Computed values

Compound & Symmetry & Functional & m_e* (DOS) [m_e] & Effective density of states for electrons at T = 300 K [cm^-3] & Energy offset of the second conduction band from the first [eV] & Hole mass [m_e] & Effective hole mass for density of states calculations [m_e] & Effective DOS N_v (T = 300 K) [cm^-3] \\
\hline
Ga2SnI6 & R3 & r²SCAN+rVV10 & 3.7 & 1.8e+20 & 0.42 & 1.2 & 1.6 & 4.9e+19 \\